Simulation summary

formula	space group	system	functional	remark	result	measured
Ca₃Ag₃P₂Sb	P6̄, hexagonal	using the Ca₃Ag₃P₂As cell parameters	PBE	without LO-TO splitting	highest-frequency Γ mode without LO–TO splitting 252 cm-1	-
WC-type ZrTe	-	-0.75% isotropic strain within the (0001) plane	PBE	without LO-TO splitting	highest-frequency Γ mode without LO–TO splitting 201 cm-1	-
ZrWTe₄	P2/m, monoclinic	-	revPBE	-	average DOS within approximately ±0.2 eV of the Fermi level 0.650 states/eV per atom	-
TiMo₂Si₂C₅	R3m, rhombohedral	-	optB86b-vdW	doubtful: it includes the strain energy of another functional's geometry	formation energy 0.1 eV per atom	-
MnS	P6₃/mmc, hexagonal	-	PBEsol	-	formation energy -0.6 eV per atom	MnS (Fm-3m): formation enthalpy = -213 kJ/mol (298 K)
cubic CsPbBr₃	Pm3̄m, cubic	-	r2SCAN+D3(BJ)	-	effective mass of electrons 0.22 m_e	-
EuZn₃Si₃	P6₃/mmc, hexagonal	-	PBE+U	-	volume per atom 21 A^3/atom	-
face-centered cubic K	-	-	r²SCAN	-	bulk modulus B0 4 GPa	K (bcc, Im-3m): bulk modulus = 3.18 GPa